Calculated properties

La3YBi2 in P-4m2 / r²SCAN+rVV10 / elastic shear modulus: 25.0 GPa / elastic modulus: 64.5 GPa / Poisson coefficient: 0.29 / ρ: 7.62 g cm⁻³ / bulk modulus −V(∂P/∂V): 51.8 GPa / AU: 0.48
LaPtAuSi2 in P4/nmm / DFT-r2SCAN / elastic shear modulus: 64.4 GPa / elastic modulus: 167 GPa / Poisson coefficient: 0.30 / ρ: 10.3 g cm⁻³ / bulk modulus −V(∂P/∂V): 137 GPa / AU: 0.21
ZrTi3Co2 in Cmcm / DFT-r2SCAN / elastic shear modulus: 34.5 GPa / elastic modulus: 95.6 GPa / Poisson coefficient: 0.39 / ρ: 6.24 g cm⁻³ / bulk modulus −V(∂P/∂V): 141 GPa / AU: 4.1
MnCu4Sn in F-43m / DFT-r2SCAN / elastic shear modulus: 63.1 GPa / elastic modulus: 162 GPa / Poisson coefficient: 0.29 / ρ: 8.56 g cm⁻³ / bulk modulus −V(∂P/∂V): 126 GPa / AU: 0.08
LaCuZn4 in P-6m2 / DFT-r2SCAN / elastic shear modulus: 42.5 GPa / elastic modulus: 110 GPa / Poisson coefficient: 0.29 / ρ: 7.41 g cm⁻³ / bulk modulus −V(∂P/∂V): 86.7 GPa / AU: 0.28
Sc3NiAl2 in P4/mmm / DFT-r2SCAN / elastic shear modulus: 36.1 GPa / elastic modulus: 95.3 GPa / Poisson coefficient: 0.32 / ρ: 3.79 g cm⁻³ / bulk modulus −V(∂P/∂V): 86.4 GPa / AU: 8.4
Ni5GaTe2 in I4/mmm / r²SCAN+rVV10 / elastic shear modulus: 33.6 GPa / elastic modulus: 81.9 GPa / Poisson coefficient: 0.22 / ρ: 7.96 g cm⁻³ / bulk modulus −V(∂P/∂V): 46.0 GPa / AU: 1.5
FeCoAl2 in P4/mmm / DFT-r2SCAN / elastic shear modulus: 107 GPa / elastic modulus: 260 GPa / Poisson coefficient: 0.22 / ρ: 5.86 g cm⁻³ / bulk modulus −V(∂P/∂V): 152 GPa / AU: 0.32
BaCu3 in Pmmn / DFT-r2SCAN / elastic shear modulus: 15.4 GPa / elastic modulus: 42.0 GPa / Poisson coefficient: 0.36 / ρ: 6.40 g cm⁻³ / bulk modulus −V(∂P/∂V): 50.0 GPa / AU: 6.9
LaPd2Au3 in P6/mmm / DFT-r2SCAN / elastic shear modulus: 45.2 GPa / elastic modulus: 122 GPa / Poisson coefficient: 0.35 / ρ: 13.1 g cm⁻³ / bulk modulus −V(∂P/∂V): 132 GPa / AU: 0.18
Cr3Fe3GeAs2 in P-62m / DFT-r2SCAN / elastic shear modulus: 61.3 GPa / elastic modulus: 150 GPa / Poisson coefficient: 0.22 / ρ: 7.08 g cm⁻³ / bulk modulus −V(∂P/∂V): 89.0 GPa / AU: 0.02
VMoIrSi in F-43m / DFT-r2SCAN / elastic shear modulus: 111 GPa / elastic modulus: 293 GPa / Poisson coefficient: 0.32 / ρ: 11.3 g cm⁻³ / bulk modulus −V(∂P/∂V): 273 GPa / AU: 0.10
ScSnO2F in P4mm / DFT-r2SCAN / elastic shear modulus: 29.6 GPa / elastic modulus: 75.2 GPa / Poisson coefficient: 0.27 / ρ: 4.85 g cm⁻³ / bulk modulus −V(∂P/∂V): 36.7 GPa / AU: 5.6
Na4WO5 in P-1 / DFT-r2SCAN / elastic shear modulus: 48.1 GPa / elastic modulus: 117 GPa / Poisson coefficient: 0.22 / ρ: 4.98 g cm⁻³ / bulk modulus −V(∂P/∂V): 69.3 GPa / AU: 0.43
K2CuNbS4 in Fddd / r²SCAN+rVV10 / elastic shear modulus: 11.8 GPa / elastic modulus: 30.7 GPa / Poisson coefficient: 0.29 / ρ: 2.94 g cm⁻³ / bulk modulus −V(∂P/∂V): 22.5 GPa / AU: 2.1
C3H8N4O2 in P21/c / r²SCAN+rVV10 / elastic shear modulus: 6.3 GPa / elastic modulus: 16.6 GPa / Poisson coefficient: 0.31 / ρ: 1.55 g cm⁻³ / bulk modulus −V(∂P/∂V): 13.8 GPa / AU: 3.1
Ta3W3Mo2 in Immm / DFT-r2SCAN / elastic shear modulus: 108 GPa / elastic modulus: 285 GPa / Poisson coefficient: 0.32 / ρ: 16.2 g cm⁻³ / bulk modulus −V(∂P/∂V): 264 GPa / AU: 0.21
Cu2MnTe2 in F-43m / DFT-r2SCAN / elastic shear modulus: 22.2 GPa / elastic modulus: 59.6 GPa / Poisson coefficient: 0.34 / ρ: 6.66 g cm⁻³ / bulk modulus −V(∂P/∂V): 63.8 GPa / AU: 2.4
ZnIn2SeS3 in P2/m / r²SCAN+rVV10 / elastic shear modulus: 20.6 GPa / elastic modulus: 53.5 GPa / Poisson coefficient: 0.30 / ρ: 4.70 g cm⁻³ / bulk modulus −V(∂P/∂V): 40.8 GPa / AU: 1.2
Co2Ni6Pt in C2/m / DFT-r2SCAN / elastic shear modulus: 98.8 GPa / elastic modulus: 258 GPa / Poisson coefficient: 0.31 / ρ: 11 g cm⁻³ / bulk modulus −V(∂P/∂V): 222 GPa / AU: 1.1
HfZr2AgN in P4/mmm / DFT-r2SCAN / elastic shear modulus: 88.8 GPa / elastic modulus: 225 GPa / Poisson coefficient: 0.26 / ρ: 9.12 g cm⁻³ / bulk modulus −V(∂P/∂V): 159 GPa / AU: 0.18
CaLaPt2P2 in P-3m1 / DFT-r2SCAN / elastic shear modulus: 47.5 GPa / elastic modulus: 124 GPa / Poisson coefficient: 0.31 / ρ: 8.51 g cm⁻³ / bulk modulus −V(∂P/∂V): 102 GPa / AU: 0.56
BaPdPtGa in R3m / DFT-r2SCAN / elastic shear modulus: 23.2 GPa / elastic modulus: 62.2 GPa / Poisson coefficient: 0.34 / ρ: 8.95 g cm⁻³ / bulk modulus −V(∂P/∂V): 64.6 GPa / AU: 0.54
Sc4RuRh2 in R-3m / DFT-r2SCAN / elastic shear modulus: 36.3 GPa / elastic modulus: 98.6 GPa / Poisson coefficient: 0.36 / ρ: 6.22 g cm⁻³ / bulk modulus −V(∂P/∂V): 115 GPa / AU: 1.7
KCa2(HPO4)(H2PO4)3·2H2O in P1 / DFT-r2SCAN / elastic shear modulus: 19.0 GPa / elastic modulus: 50.0 GPa / Poisson coefficient: 0.31 / ρ: 2.37 g cm⁻³ / bulk modulus −V(∂P/∂V): 43.8 GPa / AU: 1.6
ThTa2O7 in C2/m / DFT-r2SCAN / elastic shear modulus: 57.9 GPa / elastic modulus: 158 GPa / Poisson coefficient: 0.36 / ρ: 9.37 g cm⁻³ / bulk modulus −V(∂P/∂V): 182 GPa / AU: 4.1
Hf6RhAs2 in P-62m / DFT-r2SCAN / elastic shear modulus: 81.7 GPa / elastic modulus: 206 GPa / Poisson coefficient: 0.26 / ρ: 12.7 g cm⁻³ / bulk modulus −V(∂P/∂V): 145 GPa / AU: 0.14
Sc4Mg5Ni2 in P2/m / DFT-r2SCAN / elastic shear modulus: 21.0 GPa / elastic modulus: 55.4 GPa / Poisson coefficient: 0.32 / ρ: 2.98 g cm⁻³ / bulk modulus −V(∂P/∂V): 51.2 GPa / AU: 1.7
Te in R-3 / r²SCAN+rVV10 / elastic shear modulus: 14.6 GPa / elastic modulus: 35.6 GPa / Poisson coefficient: 0.22 / ρ: 6.12 g cm⁻³ / bulk modulus −V(∂P/∂V): 18.9 GPa / AU: 2.3 [experiment: Te (P3121): bulk modulus = 23 GPa (298 K, isothermal); Te (hexagonal, P3121): Young's modulus = 42 GPa, Poisson's ratio = 0.33; Te (trigonal, P3121): shear modulus = 16 GPa, density = 6.2316 g/cm³ (300 K, X-ray density)]
Ca3PtIn5 in P-62m / DFT-r2SCAN / elastic shear modulus: 29.9 GPa / elastic modulus: 75.1 GPa / Poisson coefficient: 0.26 / ρ: 6.52 g cm⁻³ / bulk modulus −V(∂P/∂V): 51.4 GPa / AU: 1.9
LaIrZn2 in Cmcm / DFT-r2SCAN / elastic shear modulus: 21.7 GPa / elastic modulus: 59.6 GPa / Poisson coefficient: 0.37 / ρ: 9.68 g cm⁻³ / bulk modulus −V(∂P/∂V): 70.8 GPa / AU: 6.2
CuAlTiS4 in Imma / DFT-r2SCAN / elastic shear modulus: 43.8 GPa / elastic modulus: 114 GPa / Poisson coefficient: 0.30 / ρ: 3.58 g cm⁻³ / bulk modulus −V(∂P/∂V): 97.3 GPa / AU: 0.47